{"compound": "HgPb4Se5", "space_group": "I4/mmm, No. 139", "method": "DFT (PBE)", "remark": "doubtful", "average DOS within approximately ±0.2 eV of the Fermi level [states/eV per atom]": 0.071}
{"compound": "H2InScTe2", "space_group": "Pmm2, No. 25", "system": "same cell size and shape as ScGaTe2H2", "method": "DFT-LDA", "remark": "doubtful: the k-mesh, or the interpolation on it, may be too coarse", "average DOS within approximately ±0.2 eV of the Fermi level [states/eV per atom]": 0.199}
{"compound": "LaAgV2O6", "space_group": "P4/mmm", "method": "DFT (PBE)", "average DOS within approximately ±0.2 eV of the Fermi level [states/eV per atom]": 0.270, "maximum atom-resolved spin moment [μB]": 0.762}
{"compound": "CoNiO3", "space_group": "R-3, No. 148", "system": "(0001) in-plane biaxial strain of -1.5%", "method": "DFT-LDA", "average DOS within approximately ±0.2 eV of the Fermi level [states/eV per atom]": 0.803, "maximum atom-resolved spin moment [μB]": 0.000}
{"compound": "AlMoNi6", "space_group": "P-6m2", "system": "at 2.5 GPa", "method": "DFT (PBEsol)", "average DOS within approximately ±0.2 eV of the Fermi level [states/eV per atom]": 0.681}
{"compound": "ordered Ta0.75Nb0.25C", "space_group": "Cmmm, No. 65", "method": "rev-vdW-DF2", "average DOS within approximately ±0.2 eV of the Fermi level [states/eV per atom]": 0.328}
{"compound": "ordered Pd2Ge0.5Si0.5", "space_group": "P-6m2, No. 187", "method": "RPBE", "average DOS within approximately ±0.2 eV of the Fermi level [states/eV per atom]": 0.504}
{"compound": "CoH3Zr", "space_group": "Cmcm, No. 63", "system": "shear strain of +3.38% between the [001] and [010] directions", "method": "DFT (PBE)", "average DOS within approximately ±0.2 eV of the Fermi level [states/eV per atom]": 0.371, "spin polarization P close to the Fermi level [%]": 0.83, "maximum atom-resolved spin moment [μB]": 0.647, "elastic strain energy [meV per atom]": 1.899, "σ_shear [GPa]": 2.261}